formula; space group; theory; result
NiRu3As6P2; P2/m; DFT (r2SCAN); "imaginary part of the interband dielectric function at 3 eV 16; imaginary part of the interband dielectric function at 5 eV 15"
C19H14F3OP; P-1; r2SCAN+rVV10; "EFG V_zz (P) -2.14 ×10²¹ V/m²; EFG asymmetry (P) 0.90; EFG V_zz (O) 8.44 ×10²¹ V/m²; EFG asymmetry (O) 0.08; modulus of the oxygen nuclear quadrupole coupling e²Qq/h 5.23 MHz; highest zero-field quadrupole resonance frequency of the O nuclei 1.57 MHz"
Ca2ScRh4As3; P-4m2; DFT (r2SCAN); "elastic shear modulus 46.1 GPa; Young's modulus E 123 GPa; transverse contraction ratio 0.34; D_calc 6.99 g/cc; B 126 GPa; universal anisotropy index A^U 0.34"
Ba2CaGaTe5; Cmc2_1; r2SCAN+rVV10; energy separation to the next valence band of the same spin 0.00 eV
Pd3Sn2Sb; Cmcm; DFT (r2SCAN); g(E_F) 0.47 per eV per atom
La2Ir4GeAs3; P-4m2; DFT (r2SCAN); "imaginary part of the interband dielectric function at 3 eV 13; imaginary part of the interband dielectric function at 5 eV 10"
Na2CaIrCl8; P2/m; r2SCAN+rVV10; average volume per atom 24.7 A^3/atom
RbKTcF6; P-31c; r2SCAN shifted to the HSE06 gap; "optical absorption edge at 1 μm⁻¹ (direct transitions only) 5.94 eV; theoretical absorption onset relative to the band gap 1.50 eV; optical absorption edge at 10 μm⁻¹ (direct transitions only) 7.15 eV; optical absorption coefficient for vertical transitions at a wavelength of 589 nm 0.00 per μm; photovoltaic efficiency limit of a 0.5 μm film from direct optical transitions 0.0 %"